SC16 gallium arsenide | GFN1-xTB (tight binding) | lowest zone-center optical phonon frequency (negative if imaginary): 52.49 1/cm
Sr3Al2O6 (tristrontium aluminate) (I4/mmm) | rigid-ion Morse (force field) | lowest zone-center optical phonon frequency (negative if imaginary): 80.98 1/cm
L12 VPt3, +3% [001] uniaxial strain | HISS | lowest zone-center optical phonon frequency (negative if imaginary): 114.1 1/cm
WRu2Cu intermetallic (Fm-3m) | DFT-HSE06 | lowest zone-center optical phonon frequency (negative if imaginary): 135.5 1/cm